Calculations on the scandium titanium nitride Sc2TiN2 in R-3m with DFT-PBEsol yield a C33 of 275.9 GPa, a C44 of 8.53 GPa, an intraband plasma frequency ω_p (E ∥ ab) of 2.747 eV, a bulk resistivity × MFP, directional mean of 32.95 10⁻¹⁶ Ω m², a basal-plane ρλ of 24.74 10⁻¹⁶ Ω m² and a ρ × λ parallel to the c axis of 97.94 10⁻¹⁶ Ω m². With AM05, we obtain for the calcium aluminum telluride CaAl2Te4 in Cccm (remark: doubtful: it includes the strain energy of another functional's geometry) an E_form of -0.73 eV/atom. With DFT (LDA), we obtain for CaLaN4 in C2 (remark: doubtful: it includes the strain energy of another functional's geometry) an E_form of -1.04 eV/atom. With hybrid DFT (HSE06), we obtain for intermetallic BaCaMg in P4/nmm a mean atomic volume of 43.1 A^3/atom. Calculations on pyrite-type SiN2 with HSE06+BSE yield an electron–hole binding energy of the lowest direct excitonic state of 0.442 eV and a n_BSE(589 nm) of 2.245. Calculations on Mg2In2BrCl5 in I4/mmm with DFT (r2SCAN) yield a mean atomic volume of 25.4 A^3/atom. With DSH, we obtain for the cesium lithium tin fluoride CsLiSnF6 in P312 a calculated direct band gap of 12.17 eV. With SevenNet-0 (machine-learned potential), we obtain for Ag2RhO2F in P-3m1 a lowest zone-centre optic mode frequency (negative when imaginary) of -42.24 1/cm.